{"compound": "SrLaPdIn", "space_group": "F-43m, No. 216", "method": "HSE06", "theoretical bandgap [eV]": 0.00}
{"compound": "OsCu5", "space_group": "Cmmm, No. 65", "method": "MACE-MPA-0 (machine-learned potential)", "remark": "without LO-TO splitting", "ω_max(Γ) [cm^-1]": 226}
{"compound": "NbPt6Sn", "space_group": "P4/mmm, No. 123", "method": "rMS-RPBEl", "density of states within about 0.2 eV of the Fermi energy [states/eV per atom]": 0.628}
{"compound": "rock-salt ZrN", "space_group": "Fm-3m", "system": "+2.4% uniaxial strain along [001], other dimensions held", "method": "PET-OMat-S (machine-learned potential)", "strain energy [meV atom⁻¹]": 9.411, "uniaxial tensile stress (negative in compression) [GPa]": 9.904}
{"compound": "Cd3Al3Sb2AsSe3", "space_group": "Cm", "method": "AM05", "remark": "doubtful: it includes the strain energy of another functional's geometry", "enthalpy of formation [eV atom⁻¹]": -0.41}
{"compound": "RbP3", "space_group": "I4/mcm", "method": "M11", "theoretical bandgap [eV]": 5.82}
{"compound": "AgCu2Al", "space_group": "I4/mmm, No. 139", "method": "HSE06", "density of states within about 0.2 eV of the Fermi energy [states/eV per atom]": 0.261, "average band velocity magnitude at EF [10⁵ m/s]": 11.85}
{"compound": "Li5Pd", "space_group": "P-62m, No. 189", "method": "PET-MAD-S 1.6 (machine-learned potential)", "bulk modulus B [GPa]": 29}